r2SCAN+rVV10 gives Cd3 Hg1 Se4 (P-4m2) a κ_L along the highest-κ direction at 300 K (r2SCAN, BTE) of 0.97 W/m·K. r2SCAN+rVV10 predicts that Cs6 In1 Sb3 (P21/m) (temperature: 300) has a κ_L along the highest-κ direction at 300 K (r2SCAN, BTE) of 0.35 W/m·K, a mean κ_lat at 300 K with no phonon–isotope scattering (r2SCAN phonon BTE) of 0.31 W/m·K, a four-phonon contribution to the total scattering rate of heat-carrying phonons at 300 K (BTE, r2SCAN) of 15.0 %, a cutoff MFP giving half of the total lattice thermal conductivity at 300 K by the BTE with the r2SCAN meta-GGA of 9.5 nm, a lattice thermal conductivity along the a axis at 300 K from the Boltzmann transport equation with r2SCAN of 0.30 W/m·K and a phonon thermal conductivity along b at 300 K from r²SCAN Boltzmann transport calculations of 0.35 W/m·K.